DFT results

HSE06 ΔSCF gives an O atom (bonded to 3 Al at 1.75 to 1.93 Å; 1.2 Å from the defect's centre; 3.1 Å into the amorphous Al2O3 from the interface) at an O vacancy (charge +2; 3.1 Å into the amorphous Al2O3 from the interface) in a stack of amorphous HfO2 on amorphous Al2O3 (remark: atoms' shifts narrowly missed their lab check; one small model of the interface; atoms move off their sites; the defect has rebonded away from its first site) an E_B(O 1s, with defect) − E_B(O 1s, same atom without defect) of 1.35 eV.
HSE06 ΔSCF gives an O atom (bonded to 4 In at 2.08 to 2.31 Å; 2.1 Å from the defect's centre; 3.2 Å into the amorphous In2O3 from the interface) at an O vacancy (charge +2; 1.3 Å into the amorphous In2O3 from the interface) in a stack of amorphous HfO2 on amorphous In2O3 (remark: atoms' shifts narrowly missed their lab check; one small model of the interface; includes a wider rearrangement of the stack) an O 1s binding energy shift relative to the average inside the defect-free amorphous In₂O₃ of 0.26 eV.